DFT results

Al(CH3)2I_ads on molybdenum (111) was studied in optB88-vdW//rev-vdW-DF2 (remark: the same calculation in rev-vdW-DF2 missed its lab check on binding energies; some starts fell apart, so it may be short-lived), where its harmonic free energy of adsorption at 10 Pa (200 °C) equals -1.94 eV, its harmonic free energy of adsorption at 10 Pa (300 °C) equals -1.64 eV and its harmonic free energy of adsorption at 10 Pa (400 °C) equals -1.35 eV.